DFT results

DFT (r2SCAN) gives the (110) surface of vacancy-ordered double perovskite PtCs2Br6 (3.9 Å thick film) a specific surface energy of 0.14 J/m2.
DFT-PBEsol gives a neutral vacant N site (next to 3 In and 3 Sc) in GaInScN3 in P3m1 (supercell size: 24 atoms) (remark: doubtful: the moment doesn't fit the electron count, so bands are partly filled on this k-mesh) a total spin moment ms of the cell of 0.715 Bohr magnetons and a largest on-site spin moment of 0.088 Bohr magnetons.
DFT-PBE gives ZnInAlO4 in R3m a volume per atom of 11.6 Å³ per atom.
DFT-PBE predicts that neutral In on the Sb site (next to 3 Ga and 1 In) in InGaAsSb in P3m1 (36 atoms per supercell, pure elements as reference) has a formation enthalpy of 1.32 eV.